DFT results

formula; space group; system; theory; remark; result
amorphous In-Ga oxide (In:Ga = 1:1); -; O atom (bonded to 1 In and 2 Ga at 1.82 to 2.15 Å), defect-free, quenched sample 4; r²SCAN with semicore states; "such values missed their lab check; a learned potential made the glass"; ¹⁷O quadrupolar coupling constant C_Q 5.36 MHz
bare Mo(110); -; "reaction MoOF4 → MoOF3* + F* at a full inhibitor layer of acetylacetone (enol) (bound by Hacac → C5H7O2* + ½ H2; 3.3 per nm²), 1.54 nm² cell"; r²SCAN+rVV10; other bonds change too; atoms-in-molecules (AIM) charge of the reacting F atom at the transition state -0.76 e
pristine RuAl(110); -; "C atom (bonded to 3 H and N; one of 4 alike) of intact adsorbed SiMe2(NMe2)2, coverage = 1.00/nm2"; r²SCAN on r²SCAN+rVV10 geometries; the hole is probably overscreened in this small cell; "atoms-in-molecules (AIM) charge on C with the core vacancy present and its charge counted -0.81 e; adsorbate's uptake of Bader electrons in response to core ionisation (overstates the charge transfer) 0.43"
CH3 adsorbed on Ru(0001); -; -; rev-vdW-DF2; -; "ZPE change on adsorption 0.09 eV; total net Bader charge summed over the adsorbate atoms -0.29 e; adsorbate-induced work function change, one adsorbate per 1.02 nm² -0.38 eV; highest-frequency harmonic mode of the adsorbate 2753 cm^-1"
alpha-Al2O3; R-3c, rhombohedral; C(Al)-C(Al) complex, charge -4, C1 symmetry, local vibrational mode: the highest of 5, shared by the defect's C and C; HSE06 at r²SCAN's lattice; its lab check passed, but had no case like this; harmonic wavenumber 1892 cm^-1
gas-phase reaction W(NEt2)6 → W(NEt2)5 + NEt2; -; -; a collision-limit estimate on PBE0-D3(BJ); not checked against measurements; "common logarithm of an upper bound on the high-pressure-limit rate constant in s⁻¹ at 200 °C 5.3; common logarithm of an upper bound on the high-pressure-limit rate constant in s⁻¹ at 300 °C 8.3; common logarithm of an upper bound on the high-pressure-limit rate constant in s⁻¹ at 400 °C 10.4"
layered hexagonal GaN alloyed with B (16.7% of the cation sublattice), flat layers imposed; -; Ga40B8N48 SQS supercell, one configuration, coherent with wurtzite (0001) at -3% biaxial strain; DFT-LDA; not checked against measurements; energy relative to the wurtzite film 488.5 meV per formula unit
reaction Mo((CH3)3CN)2(N(CH3)2)2* → Mo((CH3)3CN)(N(CH3)2)2* + (CH3)3CN* on Si-terminated Mo3Si(110); -; -; rev-vdW-DF2; "this method missed its lab check; the barrier may be far too high, as the path may not begin at the reactant's lowest pose"; "reaction barrier measured from the adsorbed reactant 1.26 eV; transition-state energy relative to the gas-phase reactant -1.85 eV"
2H-AlN; -; N(i)-Ge(Al) complex, lowest formation energy configuration for each q; r2SCAN meta-GGA; not checked against measurements; "lowest diagonal component of the elastic dipole tensor in its principal axes, for charge state -2 and a Fermi level at the valence band edge (positive if it swells the crystal) 11.7 eV; intermediate principal value of the elastic dipole tensor (positive = expansive) for charge state -2, Fermi level at the VBM 17.6 eV; highest elastic dipole principal value for the defect with charge -2, Fermi level at the top of the valence band (expansion positive) 28.3 eV"
amorphous InGaO_x (In/Ga = 1/2); -; "Ga atom (neighbours O at 1.80, 1.84, 1.99 and 2.05 Å; H at 1.68 Å; nearest metal Ga at 2.79 Å; 1.68 Å from the defect) at an O vacancy holding one H (charge -1; as H on metal; the missing O was bonded to 4 Ga; nearest metals Ga at 1.7 Å, Ga at 2.0 Å, Ga at 2.2 Å, Ga at 2.2 Å and Ga at 3.3 Å)"; LAK ΔSCF on r²SCAN geometries; "not checked against measurements; a learned potential made the glass; it may ionize in a larger cell; metals trap two of the electrons, and in HSE06 such forms are almost never as stable as charge +1; without the cell's charged background, about 0.2 eV higher per unit of positive charge"; core-electron binding energy shift ΔCEBE of Ga 2p from the Ga mean in the defect-free film 0.07 eV
amorphous MoO3 with 4.1 OH per nm² (a model of molybdenum's native oxide); -; (cyclopentadienyl)trimethoxohafnium adsorbed, 1.46 nm² cell; HSE06-D3(BJ)//r²SCAN+rVV10; "not checked against measurements; includes a rearrangement of the surface; one patch of a glass that a learned potential made"; energy of molecular adsorption, with negative values meaning bound -1.59 eV
gas-phase dissociative ionization e⁻ + HfCl3(Me-amd) → HfCl2(Me-amd)⁺ + Cl + 2 e⁻; -; Me-amd: N,N'-dimethylacetamidinato; B2GP-PLYP-D3(BJ)//ωB97X-D3(BJ); not checked against measurements; minimum energy thermochemically required for the reaction at 0 K 10.63 eV